Computed values

Within optB88-vdW, Sc6IrO12 in R-3 is found to have a total magnetic moment per atom of 0.16 μ_B/atom.
Within DFT (LDA), a (311)-oriented L12 Ni$_{3}$In surface (6.7 Å film) is found to have a total magnetic moment per atom of 0.09 μ_B/atom.